First-principles data

hydroxylated w-ZnO(0001) with a bridging OH coverage of 5.6 nm⁻², Zn atom (in C2H5O3Zn; bonded to C, and to 2 O of the surface) of the adsorbed product of the step O-ZnEt* + O3 → O-Zn(CH2CH2-OOOH)* (earlier: ZnEt2 binds at O-H and loses Et as C2H6), surface coverage 0.92 nm⁻² by r2SCAN ΔSCF on r2SCAN+rVV10 geometries (remark: its lab check passed, but had no case like this; the slab has an unscreened polarization field; the slab's own field lowers the top's lines by roughly 0.2 eV against the substrate's; the product may have lower forms) => Zn 2p3/2 core-level shift with respect to the substrate line 0.81 eV, initial-state component of the Zn 2p3/2 binding energy shift with respect to the substrate line 0.90 eV
clean a-InGaZnO4 slab, surface Zn atom (bonded to 3 O, and to Cl of the adsorbate; 1.7 Å below the adsorbate-free surface's top heavy atom) beside intact adsorbed HfCl4, surface coverage 0.86 nm⁻² by r2SCAN ΔSCF on r2SCAN+rVV10 geometries (remark: its lab check passed, but had no case like this; one small patch, and a learned potential made the glass) => Zn 2p3/2 core-level shift with respect to the substrate line 0.59 eV, initial-state component of the Zn 2p3/2 binding energy shift with respect to the substrate line 0.60 eV, final-state component of the Zn 2p3/2 CLS (referenced to the substrate line) -0.01 eV